DFT results

Formula & Space group & Case & Functional & Average lattice constant a (per host unit cell) [Å] \\
\hline
Si & Fd-3m & ordered alloy with C on 1 of 32 Si sites, neutral Si31C cell of symmetry I-43m & PBEsol & 5.364 \\